DFT results

ferroelectric orthorhombic HfO2, nitrogen-hydrogen pair (N_O–H_i), charge -1, spin 1/2, on the O site with 3 Hf at a mean 2.10 Å, about C1 symmetry, nucleus: Hf with 7 O at 2.06 to 2.26 Å, with the most spin by HSE (remark: this charge is never the stable one; the electron may be partly the host's own) => spin-up minus spin-down electron count in the atom's Voronoi cell 0.258 electrons, N_s↑ − N_s↓ in the atom's PAW sphere 0.002 electrons, p-orbital spin population in the atom's PAW sphere 0.005 electrons, d-orbital spin population in the atom's PAW sphere 0.210 electrons
zinc-blende SiC, carbon-carbon pair (C_Si–C_Si), 3C polytype, charge +1, spin 1/2, about Cs symmetry, nucleus: C with 1 C at 1.57 Å and 2 Si at 1.90 Å, with the most spin by r2SCAN on HSE06 geometries => spin-up minus spin-down electron count in the atom's Voronoi cell 0.673 electrons